Within Stillinger-Weber (force field), HgZnSe2 (P63mc) is found to have a mean atomic volume of 25.3 Å³ per atom.

Within PBE, Li7TaO6 (R3) (uniaxial [1-100] strain of +1.5%) is found to have a hole effective mass (harmonic mean over directions) of 1.171 m_0.

Within rigid-ion Morse (force field), GeSi3O8 (Cmmm) ((001) biaxial strain, ε = +3%) is found to have a mean atomic volume of 9.0 Å³ per atom.

aluminum monoxycarbide (Al2CO) (Ima2) was studied in PBE+D3(BJ), where its density equals 2.994 g/cm3, its mean distance to the closest neighbouring atom equals 1.907 Å, its lattice parameter along the a axis equals 6.334 Å, its b equals 6.263 Å and its lattice parameter c equals 9.167 Å. Experimentally, Al2CO (wurtzite, P63mc) has a density of 3.09 g/cm³ (X-ray density).